Simulation summary

Zr4PdAl (I422) was studied in DFT-r2SCAN, where its elastic shear modulus equals 18.0 GPa, its Young's modulus E equals 51.3 GPa, its Poisson coefficient equals 0.43, its mass per unit volume equals 6.73 g cm⁻³, its incompressibility K equals 116 GPa and its universal anisotropy factor A_U equals 2.6.
Within r2SCAN+U, V6(P3O10)(P2O7)2 (P21/m) is found to have a calculated E_g of 0.0 eV.